DFT results

| Formula | Space group | Case | experiment | Theory | Remark | Result |
|---|---|---|---|---|---|---|
| trigonal ordered In0.25Ga0.75Se0.75S0.25 | P3m1, #156 | 4.5 GPa | - | DFT (LDA) | - | hole conductivity effective mass (directional harmonic mean) 0.165 mₑ |
| zinc-blende ZnSe | F-43m, #216 | -1.2% axial strain in the [110] direction | unstrained ZnSe (F-43m): band gap = 2.6 eV (0 K) | HSE06@PBE | - | calculated minimum direct band gap 2.334 eV |
| hexagonal TaWSe4 | P-6m2, #187 | +1.5% (0001) biaxial strain | - | DFT (LDA) | - | density of electronic states g(E) within roughly 0.2 eV on either side of the Fermi level 0.430 states/eV per atom |
| hexagonal ZrCo6Ge3Si3 | P-6m2, #187 | - | - | DFT-PBE | - | atomic volume 12.7 Å³/atom |
| trigonal YBiTe2 | P3m1, #156 | sheared by +5.4% between the [1-100] and [0001] axes | - | PBE+D3(BJ) | - | average distance from each atom to its closest neighbor 3.022 Å; min. Te–1NN distance 2.957 Å; d_max from Te to its first coordination shell 3.370 Å |
| TaNbO4 | Cmmm | at 20 GPa | - | DFT-PBEsol | - | calculated VBM–CBM gap 0.00 eV |
| rhombohedral ScSb3Se4Te2 | R3m, #160 | - | - | DFT (LDA) | - | electron band mass 0.33 mₑ |
| tetragonal ordered ZnSe0.4Te0.6 | I-4m2, #119 | - | - | DFT (LDA) | - | electron band mass 0.09 mₑ |
| monoclinic ordered CuIn0.5Al0.5O2 | C2/m, #12 | -0.5% (010) biaxial strain | - | PBE+U+D3 | doubtful | hole conductivity effective mass (directional harmonic mean) 2.551 mₑ |
| cubic Ru | Fm-3m, #225 | - | - | GFN1-xTB (tight binding) | - | total energy relative to the hexagonal close-packed (A3) phase 28.96 meV per atom |
| tetragonal Fe2CoNi | P4/mmm, #123 | -2% (001) biaxial strain | - | DFT-PBEsol | - | unit cell dimension a 2.812 Å; lattice parameter c 5.529 Å; crystallographic density Dx 8.707 g/cm³; average distance from each atom to its closest neighbor 2.418 Å; min. Co–1NN distance 2.414 Å; d_max from Co to its first coordination shell 2.812 Å |
| trigonal ordered Ga0.75Al0.25As | P3m1, #156 | - | - | DFT-r2SCAN | - | lowest optical phonon frequency at Γ (imaginary shown as negative) 54.22 1/cm |
| rhombohedral ordered Ga0.4Al0.6P0.6As0.4 | R3m, #160 | - | - | DFT-PBE | - | unit cell dimension a 3.958 Å; lattice parameter c 48.48 Å; crystallographic density Dx 3.507 g/cm³; average distance from each atom to its closest neighbor 2.407 Å; min. As–1NN distance 2.443 Å; d_max from As to its first coordination shell 2.485 Å |
| trigonal ScGe2SbSe5 | P3m1, #156 | - | - | rev-vdW-DF2 | - | crystallographic density Dx 5.404 g/cm³; average distance from each atom to its closest neighbor 2.743 Å; unit cell dimension a 3.961 Å; lattice parameter c 15.99 Å; avg. 1NN shell distance (Se site) 2.826 Å |
| Ba2ZrTiO6 | P4/mmm | - | - | HSE03 | - | calculated minimum direct band gap 3.440 eV |
| tetragonal Ga2AlP2As | I-4m2, #119 | - | - | GFN1-xTB (tight binding) | - | GH 35.57 GPa; VRH-averaged elastic modulus E 90.36 GPa; elastic tensor component C11 120.4 GPa; elastic tensor component C12 28.81 GPa; elastic tensor component C13 48.97 GPa; elastic tensor component C33 95.37 GPa |
| monoclinic Si3CO8 | C2, #5 | - | - | DFT (LDA) | doubtful: it includes the strain energy of another functional's geometry | formation energy per atom -2.63 eV atom⁻¹ |
| monoclinic ordered Ga0.5Al0.5N | Cm, #8 | +2% (010) biaxial strain | - | HSE06@PBE | - | calculated minimum direct band gap 3.723 eV |
| Pb2GaNbO6 | P4/mmm | - | - | SCAN | - | hole conductivity effective mass (directional harmonic mean) 0.489 mₑ |
| rhombohedral CrCoO3 | R3c, #161 | - | - | DFT-PBE | not the ground state | hole conductivity effective mass (directional harmonic mean) 3.497 mₑ; largest atomic spin magnetic moment 2.547 Bohr magnetons |
| monoclinic YInGa2Al2N6 | Cm, #8 | - | - | DFT-PBEsol | - | formation energy per atom -0.85 eV atom⁻¹ |
| 2H-AgGaO2 | - | - | - | PET-OMat-S (machine-learned potential) | - | energy relative to the I-42d phase -74.60 meV per atom |
| YSc2InN4 | P2/m | +2.25% biaxial strain in the (001) plane | - | DFT-PBEsol | - | calculated VBM–CBM gap 0.66 eV |
| tetragonal Na5CoSO2 | P4/mmm, #123 | -1.5% biaxial strain in (001), no Poisson relaxation | - | DFT-PBE | - | lowest optical phonon frequency at Γ (imaginary shown as negative) 81.66 1/cm |